[HSE06 hybrid DFT] TaAu5 (P-62m): density of states within about 0.2 eV of the Fermi level = 0.283 states/eV per atom
[HISS] copper germanide (Cu3Ge) (No. 221): density of states within about 0.2 eV of the Fermi level = 0.230 states/eV per atom, mean Fermi velocity = 13.39 10⁵ m/s
[DFT (PBEsol)] CdO2Zn (No. 8): volume = 13.7 Å³/atom
[DFT (PBEsol)] NbTa2W4 (No. 8), vanadium dopant on a Ta site (8-fold site), 1 of 8 replaced: substitution energy = 0.10 eV
[r2SCAN meta-GGA] Al4Au8BaSn4Sr3 (No. 107): formation energy = -0.66 eV/atom
[DFT (PBEsol)] Au6CrPd2 (No. 12), (001) slab, film 12.1 angstroms in thickness (remark: not the ground state): density of states within about 0.2 eV of the Fermi level = 0.545 states/eV per atom, spin polarisation near the Fermi level = 39.49 %, largest spin moment on one atom = 3.369 μB
[SCAN+rVV10] Mo2VReTe8 (Imm2), neutral Te vacancy (site 2 of 4), 24-atom cell, from the pure elements (remark: doubtful: it includes the strain energy of another functional's geometry): formation energy = 1.85 eV
[r²SCAN+SOC] Al4Pt3Rh (No. 146), Zn dopant on an Al site (next to 6 Al, 5 Pt and 2 Rh), 1 of 16 replaced: density of states within about 0.4 eV of the Fermi level = 0.405 states/eV per atom
[DD-r²SCANH] CaO6Si2Zn clinopyroxene, Sb dopant on a Si site, 1 of 8 replaced: calculated gap between filled and empty levels = 3.415 eV, net spin moment of the cell = 1 μB, largest spin moment on one atom = 0.211 μB
[r²SCAN+D3(BJ)] NbTi2Zn3 (No. 123): formation energy = -0.20 eV/atom
[r2SCAN meta-GGA] AgAu5Pd2 (No. 55), Cd dopant on an Ag site, 1 of 4 replaced: lattice constant a = 5.767 Å, lattice constant b = 11.51 Å, lattice constant c = 4.058 Å, mean distance from the doped site to its 12 nearest neighbours = 2.879 Å, change in volume per atom = 0.368 %
[rMS-RPBEl] CoGa2TaZr5 (No. 40), distant dopant pair: density of states within about 0.4 eV of the Fermi level = 1.009 states/eV per atom
[DFT (PBEsol)] BaCaPt (No. 129): volume = 29.9 Å³/atom
[MACE-MPA-0 (machine-learned potential)] AgAlGaNaO4 (No. 82): bulk modulus = 85 GPa
[DFT-LDA] Br4CaRb2 (No. 12) (remark: doubtful: it includes the strain energy of another functional's geometry): formation energy = -2.14 eV/atom
[AM05] Ga3RhSi2Y3 (No. 157): density of states within about 0.4 eV of the Fermi level = 0.324 states/eV per atom
[MS1] AgIrO6PdPt (No. 146): density of states within about 0.4 eV of the Fermi level = 0.565 states/eV per atom, energy of mixing from IrPt2AgO6 and IrPd2AgO6 in the R3 structure = 13.14 meV/atom
[r2SCAN meta-GGA] Cs2Pb2Se4Sr (No. 12), neutral Cs self-interstitial, supercell size: 27 atoms: largest shift of a host atom = 0.744 Å
[rMS-RPBEl] cubic Laves phase Cr2Nb, Sb dopant on a Cr site, 1 of 16 replaced: density of states within about 0.4 eV of the Fermi level = 0.955 states/eV per atom
[HISS] GdLuO3 (No. 62): calculated band gap = 6.95 eV
[HSE06 hybrid DFT] Ca4PbTe5 (No. 139), (001) slab, film 15.8 angstroms in thickness: electron affinity = 2.86 eV
[r2SCAN meta-GGA] Br3FrMn (No. 194), (10-10) slab, film 13.2 angstroms in thickness (remark: not the ground state): net magnetic moment = 1.00 μB/atom
[optB88-vdW] WPd5Cu4 (P4/mmm): density of states within about 0.2 eV of the Fermi level = 0.584 states/eV per atom
[HSE06 hybrid DFT] calcium orthogermanate (Ca2GeO4) (No. 70): formation energy = -2.62 eV/atom
[PET-MAD-S 1.6 (machine-learned potential)] LaLu4N6Y (No. 5): volume = 14.2 Å³/atom
[HSE12] K3F2Br (Immm): calculated band gap = 6.23 eV
[r2SCAN meta-GGA] GeMn3Ta2 (No. 166): density of states within about 0.4 eV of the Fermi level = 0.714 states/eV per atom, spin polarisation near the Fermi level = 5.95 %, largest spin moment on one atom = 2.051 μB
[HSE06 hybrid DFT] Cd5S8Zn3 (No. 8) (remark: doubtful: it includes the strain energy of another functional's geometry): energy of mixing from ZnS and CdS in the P63mc structure = 15.96 meV/atom
[DFT (PBEsol)] Ga3Mg3Pd2Rh (No. 189), Cd dopant on a Mg site, 1 of 9 replaced: substitution energy = 0.60 eV
[PET-OMat-S (machine-learned potential)] rock salt gallium telluride (No. 225), B dopant on a Te site, 1 of 16 replaced: substitution energy = 2.44 eV
[DFT (PBEsol)] BaO8PbSrV2 (No. 160): mean electron effective mass = 1.04 m_e
[HSEsol] Al8IrPt4Rh (No. 10): calculated band gap = 0.00 eV